[r²SCAN] ZnCdS2 (I-42d): mean atomic volume = 22.3 Å³/atom
[MS1] intermetallic ZrTa2Ti3 (P4/mmm): mean atomic volume = 18.4 Å³/atom
[PET-OMAD-S+D3(BJ) (machine-learned potential)] InGaY2N4 (R3m), +3.6% uniaxial strain along [11-20]: mean atomic volume = 15.5 Å³/atom
[r²SCAN] intermetallic CaLaAuGa (F-43m): mean atomic volume = 25.6 Å³/atom
[vdW-DF2] MgZn3Se2Te2 (P3m1): mean atomic volume = 29.8 Å³/atom
[r²SCAN] intermetallic Ca2AuIn3 (Cm): mean atomic volume = 25.5 Å³/atom
[HISS] MgPt2Zn3 (P6/mmm): mean atomic volume = 16.3 Å³/atom
[LDA] GaAl2N3 (gallium aluminum nitride) (I-4m2), -3% biaxial strain in the (001) plane: mean atomic volume = 10.2 Å³/atom